Si–C bond-breaking reaction of Si(CH2SiH3)2F-CH2SiH3 (a cluster modeling SiC or SiCO) with HF2⁻ in water, extra explicit H2O: 3, etchant: 1 mol/L, pathway: direct, no adduct by r²SCAN-D4/SMD//B3LYP-D4 (remark: this method missed its lab check; the change with temperature is unreliable; B3LYP-D4 and ωB97M-V disagree, so the saddle may be misplaced) => log10 of the Eyring rate per bond in s⁻¹ (80 °C, 1 mol/L of etchant) -10.1
Si–O bond scission in aqueous Si(OH)3-OSi(OH)F2, a molecular model of SiO2, by H2O with the aid of H3PO4, with 3 extra explicit water molecules and 1 M etchant, via an associative route by PBE0-D3(BJ)/SMD//B3LYP-D4 (remark: this method missed its lab check; the change with temperature is unreliable) => log10 of the Eyring rate per bond in s⁻¹ (80 °C, 1 mol/L of etchant) 1.2, log10 of the Eyring rate per bond in s⁻¹ (160 °C, 1 mol/L of etchant) 1.2
Si(OH)3-CH3 + H2O2 reaction in water (Si–C bond oxidation, low-k OSG cluster model), 3 extra explicit H2O, [etchant] = 1 M, multistep oxidation pathway by LC-ωPBE-D3(BJ)/SMD//B3LYP-D4 (remark: this method missed its lab check; the change with temperature is unreliable) => log10 of the Eyring rate per bond in s⁻¹ (80 °C, 1 mol/L of etchant) -18.3
Si–N bond cleavage by aqueous H2PO4⁻ in the silicon nitride cluster model Si(NH2)3-NH2, with 3 extra explicit water molecules and 1 M etchant, via an associative route by PBE0-D3(BJ)/SMD//B3LYP-D4 (remark: this method missed its lab check; the change with temperature is unreliable; ωB97M-V's Si-N barriers are far below those from measured etch rates) => log10 of the Eyring rate per bond in s⁻¹ (80 °C, 1 mol/L of etchant) 7.2, log10 of the Eyring rate per bond in s⁻¹ (160 °C, 1 mol/L of etchant) 6.5
breaking of the Y-O bond by HF(aq) in yttrium silicate modeled as the cluster Y(OH)2(H2O)-OSi(OH)3, 3 added explicit waters, c(etchant) = 1 mol/L, via initial addition of the new group to the metal by PBE0-D3(BJ)/SMD//B3LYP-D4 (remark: this method missed its lab check; the change with temperature is unreliable; the metal has fewer neighbors than in many solids, so may react far more easily than its film; the metal may hold too few waters; ωB97M-V's barriers on metals are below measured ones; forms with a further bridge, which can be much lower, were left out) => log10 of the Eyring rate per bond in s⁻¹ (80 °C, 1 mol/L of etchant) 7.2
aqueous cleavage of the Si-Si bond of SiH(OSiH3)(SiH3)-SiH3 (a cluster model of silicon's native oxide) by water, associative reaction in pure water with 3 more waters included explicitly by ωB97M-V/C-PCM//B3LYP-D4 (remark: this method missed its lab check; the change with temperature is unreliable) => log10 of the Eyring rate per bond in s⁻¹ (80 °C, in pure water) -6.0, log10 of the Eyring rate per bond in s⁻¹ (160 °C, in pure water) -4.0
oxidation by aqueous H2SO5 of the Si–Si bond in silicon modeled as a SiH2(SiH3)–SiH3 cluster, 3 additional explicit water molecules, 1 M preassociated etchant, single-step oxidation by r²SCAN-D4/SMD//B3LYP-D4 (remark: this method missed its lab check; the change with temperature is unreliable) => log10 of the Eyring rate per bond in s⁻¹ (80 °C, 1 mol/L of preassociated etchant) -0.7, log10 of the Eyring rate per bond in s⁻¹ (130 °C, 1 mol/L of preassociated etchant) 0.0
Si–C bond-breaking reaction of Si(OH)3-CH(SiH3)2 (a cluster modeling SiC or SiCO) with OH⁻ in water, with 3 extra explicit water molecules and 1 M etchant, via an associative route by r²SCAN-D4/SMD//B3LYP-D4 (remark: this method missed its lab check; the change with temperature is unreliable) => log10 of the Eyring rate per bond in s⁻¹ (80 °C, 1 mol/L of etchant) 1.4